DFT results

rev-vdW-DF2 gives the reaction Ti(CH3NCH2)(N(CH3)2)* → Ti(N(CH3)2)* + CH3NCH2* on Si-terminated C49-TiSi2(021) (axes a < c < b) a Ti-N distance in the transition state (breaking bond) of 2.65 Å, a magnitude of the transition state's imaginary frequency (rigid slab) of 168 cm-1, a net Bader charge on the adsorbate in the transition state of -0.34 e and a zero-point correction to the forward barrier of -0.04 eV.
rev-vdW-DF2 predicts that decomposition of adsorbed Ti(NH)Br₄ to adsorbed TiBr₄ and adsorbed NH on N/Ti-terminated TiN(100) has a Ti-N distance in the transition state (breaking bond) of 3.02 Å, a magnitude of the transition state's imaginary frequency (rigid slab) of 210 cm-1, a net Bader charge on the adsorbate in the transition state of -1.46 e and a zero-point correction to the forward barrier of -0.03 eV.
rev-vdW-DF2 gives the reaction Ti(N(CH3)2)4* → Ti(N(CH3)2)3* + N(CH3)2* on Si-terminated TiSi(210) (axes b < c < a) (remark: the barrier may be too low, as DFT didn't follow the whole path) a Ti-N distance in the transition state (breaking bond) of 2.72 Å, a magnitude of the transition state's imaginary frequency (rigid slab) of 44 cm-1, a net Bader charge on the adsorbate in the transition state of -0.21 e and a zero-point correction to the forward barrier of 0.02 eV.